Calculated properties

r2SCAN+rVV10 gives a free-standing (100) film of 8 cation layers cut from tetragonal (P42/nmc) Hf0.5Zr0.5O2 (indexed on a 3.6 × 3.6 × 5.2 Å cell, Hf and Zr in alternate planes, with 1 H2O taken up on each face per 37 Å² cell) (remark: not checked against measurements; it may have no barrier to the lower form; sensitive to the arrangement of H; only metastable; the k-mesh can miss a band edge) a mean IE of the two faces of 6.65 eV and an electron affinity χ (two-surface average) of 2.10 eV.